HCl adsorbed on Ni/Si-terminated NiSi(111) precovered with 10.4 O per nm², 1.16 nm² cell by rev-vdW-DF2 (remark: the surface itself rearranges; the layer rearranges into a lower form than its reference; the layer has a lower arrangement that the search missed; the search may have missed a lower arrangement of the layer; may include a further rebuilding of the surface) -> nearest surface Ni distance from adsorbate Cl 2.51 Å, Cl-H bond length of the adsorbed species 1.33 Å